{"formula": "gas-phase insertion WH2Cp2 + GeH2 → WH(GeH3)Cp2", "xc": "ωB97X-D3(BJ)", "Hirshfeld partial charge on W in the reaction product [e]": 0.16, "Hirshfeld partial charge on Ge in the reaction product [e]": 0.08}
{"formula": "bimolecular oxidative-addition reaction between W(CO)5(g) and PH3(g) producing WH(PH2)(CO)5(g)", "xc": "ωB97X-D3(BJ)", "remark": "a species has a lower, rearranged form", "Hirshfeld partial charge on W in the reaction product [e]": 0.04}